Simulation summary

Crystal & Space group & Case & Functional & Remark & Result \\
\hline
gas-phase ligand-exchange pathway from Ir(acac)(CO)$_{2}$ + BH$_{3}$ to IrH(CO)$_{2}$ + BH$_{2}$OC(CH$_{3}$)(CHC(CH$_{3}$)(O)) & - & acac: acetylacetonate & PBE0-D3(BJ)//ωB97X-D3(BJ) & not checked against measurements & TS enthalpy at 298 K relative to separated reactants (singlet pathway, step 2 of 2) -49.4 kJ/mol \\
Al$_{3}$Cu$_{2}$ & P$\bar{3}$m1 & vacancy on the copper sublattice & r²SCAN & not checked against measurements; a lower path may exist & pressure derivative of the migration enthalpy, ∂H$_{m}$/∂p, for hops along c 4.0 Å^3; harmonic TST attempt frequency (Vineyard) for hops along c 180 THz; modulus of the saddle-point imaginary phonon frequency for c-axis migration 2.0 THz \\
an isolated pair of neutral Y and W atoms & - & lowest electronic state found, spin-unrestricted & scalar-relativistic r²SCAN & - & spin-squared expectation value ⟨S²⟩ at 0.8 Å 0.75; spin-squared expectation value ⟨S²⟩ at 0.9 Å 0.75; spin-squared expectation value ⟨S²⟩ at 1 Å 0.75; spin-squared expectation value ⟨S²⟩ at 1.1 Å 0.75; spin-squared expectation value ⟨S²⟩ at 1.2 Å 0.76; spin-squared expectation value ⟨S²⟩ at 1.3 Å 0.75 \\
low-density amorphous InGaZnO$_{4}$ (5.24 g/cm³) & - & O atom (of those within 4 Å) whose 1s level changes most at an O vacancy (charge +2) & LAK ΔSCF on r²SCAN geometries & not checked against measurements; a learned potential made the glass; some sites aren't minima in HSE06; most sites include a lasting rearrangement of the glass & site-to-site variation (1σ) in the O 1s core-level shift across 32 sites 0.57 eV \\
amorphous multicomponent oxide with In, Ga and Zn cations in a mole ratio of 4:1:1 & - & O atom (bonded to 4 In; 2.74 Å from the defect) at an O vacancy holding two H (charge 0; as two H on metals; the missing O was bonded to 3 In and 1 Zn; nearest metals In at 2.1 Å, In at 2.1 Å, In at 2.1 Å, In at 3.3 Å and In at 3.8 Å) & r²SCAN & not checked against measurements; a learned potential made the glass; includes a lasting rearrangement of the glass; with the core hole its sign may differ & initial-state O 1s binding energy relative to the average for oxygen in the defect-free film 0.31 eV; initial-state contribution to the O 1s binding energy shift, referenced to the same atom with no defect present -0.05 eV \\
beta-trisilicon tetranitride & - & manganese at the silicon position, charge -1, spin 2, about Cs symmetry, nucleus: Si with 4 N at 1.69 to 1.74 Å, 3.04 Å from the atom with the most spin & HSE06 & the isotropic part lacks core polarization & eigenvalue of A(²⁹Si) closest to zero -4.75 MHz; middle principal silicon-29 HFC value by magnitude -5.07 MHz; ²⁹Si principal hyperfine coupling constant of largest magnitude -6.91 MHz \\
NiCl$_{2}$(10$\bar{1}$4) with an extra NiCl$_{2}$ formula unit & - & reaction Ni(NH3)2* + 2 Cl* → NiCl2(NH3)2(g) at the added Ni atom (originally bonded to 4 Cl), 1.44 nm^2 surface supercell & HSE06-D3(BJ)//r²SCAN+rVV10 & not checked against measurements; another spin state is close in energy & energy change on desorption of the etch product 2.11 eV \\
gas-phase reaction YCp2(OH) → YCp2 + OH & - & - & a collision-limit estimate on ωB97M(2)//PBE0-D3(BJ) & not checked against measurements & upper-bound log10 k(p→∞) at 200 °C, with k in s⁻¹ -40.8; upper-bound log10 k(p→∞) at 300 °C, with k in s⁻¹ -30.7; upper-bound log10 k(p→∞) at 400 °C, with k in s⁻¹ -23.6 \\
sapphire (aluminum(III) oxide) & - & manganese at the aluminum position, lowest-energy configuration for each charge state & HSE06 & the supercell may bias an open shell's anisotropy; not checked against measurements & formation energy sensitivity to equibiaxial tensile strain in the (001) plane for the defect with charge 0, ∂E$_{form}$/∂ε -106 meV/%; dE_f/dε for uniaxial stress ∥ [100] (ε > 0 in tension, q = 0, min. over orientations) -60 meV/%; strain derivative of the defect formation energy for uniaxial stress along [100] (tensile strain positive), charge state 0, maximum over defect orientations -8 meV/% \\
Mo(NH$_{3}$)F$_{4}$* → Mo(NH$_{2}$)F$_{4}$* + H* on the Mo/N-terminated β-Mo$_{2}$N(001) surface & - & - & r²SCAN+rVV10//rev-vdW-DF2 & the same calculation in rev-vdW-DF2 missed its lab check; may include the slab's own magnetism & energy barrier for the surface reaction from the adsorbed initial state 1.15 eV \\
SiClF$_{3}$ on Si-terminated NbSi$_{2}$(10$\bar{1}$2) & - & - & rev-vdW-DF2 & this method missed its lab check & surface binding energy of the adsorbate, E$_{b}$ (negative if bound) -0.28 eV; E$_{f}$ (vs. HF(g), SiH$_{4}$(g), HCl(g), H$_{2}$(g)) -4.92 eV \\
oxidation of the Si–Ge bond in the SiGe cluster model SiH(GeH$_{3}$)$_{2}$-GeH$_{3}$ by H$_{2}$O$_{2}$ in aqueous solution & - & one-step oxidation, [etchant] = 1 M, 3 extra explicit H2O & ωB97M-V/SMD//B3LYP-D4 & this method missed its lab check; ωB97M-V's barriers for Ge and SiGe are far above those from measured etch rates & in vacuo electronic energy contribution to the free energy of activation at 25 °C 65.8 kJ/mol; solvation part of ΔG$_{act}$ (continuum model, T = 25 °C) 30.4 kJ/mol; ΔZPVE term in ΔG‡ (25 °C) -3.3 kJ/mol; ΔH$_{therm}$ contribution to ΔG‡(25 °C) -0.3 kJ/mol; −TΔ‡S (25 °C) 53.5 kJ/mol \\